Simulation summary

Task: estimate the DD-RSH-CAM result for Nb on the Hf site in pyrochlore Hf2La2O7.
Answer: (-3/-2) level's depth below the conduction band minimum 1.28 eV

Q: What does r2SCAN+SOC give for IrMgBa2O6 (space group Fm-3m)?
A: The iridium orbital moment m_orb for S ∥ c is -0.025 μB, the oxygen orbital moment m_orb for S ∥ c is 0.011 μB, the orbital contribution to the Ir magnetic moment with spins oriented along the a axis is -0.021 μB and the orbital contribution to the O magnetic moment with spins oriented along the a axis is 0.011 μB.

Task: estimate the r²SCAN result for the 193Ir Mössbauer spectrum of Y3Ir2PtSn3 (space group P-62m).
Answer: Mössbauer quadrupole splitting of iridium 6.62 mm/s, EFG tensor eigenvalue Vzz for Ir 42.9 ×10²¹ V/m² and η of the EFG at Ir 0.00

Q: What does DD-RSH-CAM give for Si on the vanadium site in VCa2O4Cl (space group Pbcm) (remark: further charges may be stable)?
A: The (0/+1) level relative to the valence band maximum is 0.92 eV and the (0/+1) level's depth below the conduction band minimum is 5.88 eV.